First-principles data

Formula & Symmetry & Method & Calculated VBM–CBM gap [eV] \\
\hline
KAgHN & R3m, rhombohedral & HSE06 hybrid DFT & 0.00 \\